Calculated properties

[r²SCAN+rVV10] Ga dangling bond with two As and one O back-bond near the Al₂O₃/cation-terminated In₀.₅Ga₀.₅As(001) interface, 0.5 Å into the In0.5Ga0.5As from interface 1, the upper cation-terminated (001) face of In0.5Ga0.5As against Al2O3, total charge 0, reaction: among the atoms of Ga• + HCl, a step that breaks As-In, In-O, O-Al and Cl-H and forms In-O, In-Cl, Ga-H and Al-O (remark: one path at one site in one model; a more direct path may be much lower; an end point may not be fully relaxed; not checked against measurements): activation energy for the reverse reaction, Ea,r = 0.51 eV